formula	symmetry	method	calculated least direct gap [eV]
CsCu3S2	P-3m1	HSE06 hybrid DFT	2.86